{"formula": "wurtzite aluminum nitride", "case": "C_N", "xc": "DD-RSH-CAM", "remark": "a further charge may be stable; this method missed its lab check", "highest stable charge [e]": 5, "lowest stable charge [e]": -1}
{"formula": "indium gallium zinc oxide", "sg": "R3m", "case": "Nb_In", "xc": "HSE06", "remark": "a further charge may be stable", "highest stable charge [e]": 2, "lowest stable charge [e]": 0.00}
{"formula": "mixed Mo/S divacancy in a suspended 2H-MoS2 monolayer", "xc": "HSE06", "highest stable charge [e]": 1, "lowest stable charge [e]": -1}
{"formula": "zinc blende cadmium telluride", "case": "vanadium incorporated on the cadmium sublattice", "xc": "DD-RSH-CAM", "remark": "this method missed its lab check", "highest stable charge [e]": 1, "lowest stable charge [e]": 0.00}
{"formula": "hexagonal cadmium selenide", "case": "Na_i", "xc": "HSE06", "remark": "a lower state may be missing; this method missed its lab check", "highest stable charge [e]": 1, "lowest stable charge [e]": 0.00}
{"formula": "4H-silicon carbide", "case": "Sb_C, Wyckoff 2b site, 4-fold coordinated by Si, mean neighbour distance 1.88 Å", "xc": "r²SCAN with HSE06 band edges", "remark": "a further charge may be stable; this method missed its lab check", "highest stable charge [e]": 1, "lowest stable charge [e]": 0.00}
{"formula": "w-indium(III) nitride", "case": "Ta_i", "xc": "DD-RSH-CAM", "remark": "a lower state may be missing; a further charge may be stable; the guest may have taken a host atom's site; this method missed its lab check", "highest stable charge [e]": 5}
{"formula": "tetragonal magnesium fluoride", "case": "Cl_i", "xc": "r²SCAN with HSE06 band edges", "remark": "a lower state may be missing; the guest may have taken a host atom's site; a charge may not be stable; a further charge may be stable; the carriers may be the host's own", "highest stable charge [e]": 3}
{"formula": "cuprite copper(I) oxide", "case": "F_O", "xc": "r²SCAN with HSE06 band edges", "remark": "a charge may not be stable; this method missed its lab check", "highest stable charge [e]": 1}
{"formula": "α-aluminum oxide", "case": "Er_Al", "xc": "DD-RSH-CAM", "remark": "the carriers may be the host's own; a charge may not be stable", "highest stable charge [e]": 2}
{"formula": "zinc blende Ge0.5Si0.5", "case": "Co_Ge", "xc": "r²SCAN with HSE06 band edges", "remark": "a charge may not be stable; this method missed its lab check", "highest stable charge [e]": 1, "lowest stable charge [e]": -2}
{"formula": "ordered Hf0.5Zr0.5O2", "sg": "P-1", "case": "F_i, ordered alloy", "xc": "HSE06", "remark": "a lower state may be missing; the guest may have taken a host atom's site; this method missed its lab check", "highest stable charge [e]": 1}
{"formula": "m-zirconium dioxide", "case": "P_Zr", "xc": "r²SCAN with HSE06 band edges", "remark": "this method missed its lab check", "highest stable charge [e]": 1, "lowest stable charge [e]": -1}
{"formula": "α-silicon nitride", "case": "C_N, Wyckoff 2a site, 3-fold coordinated by Si, mean neighbour distance 1.73 Å", "xc": "r²SCAN with HSE06 band edges", "remark": "this method missed its lab check", "highest stable charge [e]": 1, "lowest stable charge [e]": -1}
{"formula": "diamond-cubic Ge", "sg": "Fd-3m", "case": "Ag on Ge's site", "xc": "HSE06", "remark": "a charge may not be stable; a further charge may be stable; this method missed its lab check", "highest stable charge [e]": 1, "lowest stable charge [e]": -2}
{"formula": "InAl7N8", "sg": "Cm", "case": "interstitial Cr, an ordered alloy", "xc": "r²SCAN with HSE06 band edges", "remark": "a lower state may be missing; a further charge may be stable", "highest stable charge [e]": 3, "lowest stable charge [e]": 0.00}